{"formula": "W2Se3Te", "sg": "P-6m2", "case": "Sb substituting for Se (site 3 of 3), 1 in 18", "xc": "HSE06+D3(BJ)", "calculated widest gap in the density of states around EF [eV]": 0.856, "calculated occupied-unoccupied gap [eV]": 0.000}